Computed values

- otherwise H-covered Si(001)-2×1, gain peak (mostly the symmetric Ge-H stretch of GeH3 bonded to Ge) in the infrared difference spectrum (after less before, reacting groups only, field normal to the surface, 20 cm-1 line width) of the step Ge2H6(g) → GeH3* + GeH3* (at neighbouring atoms of two dimers in one row (bare Ge and bare Ge)), 2.4 nm² cell: r²SCAN+rVV10 (remark: the product may have lower forms) harmonic frequency 2121 cm^-1
- bare α-quartz SiO2(0001), closed by siloxane bridges, band of the antisymmetric Si-O stretch of O bonded to Hf and two Si (the lower in wavenumber of 2 such; one mode per cell) at the reacting site after the step HfCl4 → HfCl3* + Cl*, lateral cell size 1.4 nm²: DFT (PBEsol) (remark: such values missed their lab check in r2SCAN+rVV10; the product may have lower forms) harmonic frequency 977 cm^-1